SnSe (space group P63/mmc); rev-vdW-DF2; longitudinal wave speed cL in a polycrystal 3.538 km s⁻¹; shear sound speed (polycrystalline) 1.884 km s⁻¹; elastic Debye temperature θD 207.1 K [experimental value: SnSe (Pnma): longitudinal speed of sound = 2730 m/s (ultrasonic pulse echo), transverse speed of sound = 1250 m/s (ultrasonic pulse echo); SnSe (orthorhombic, Pnma): Debye temperature = 210 K (80 K)]
ordered In0.75Ga0.25P (space group P-43m), in the unit cell of In3GaAs4; PET-OMAD-S (machine-learned potential); longitudinal wave speed cL in a polycrystal 4.433 km s⁻¹; shear sound speed (polycrystalline) 2.739 km s⁻¹; elastic Debye temperature θD 300.5 K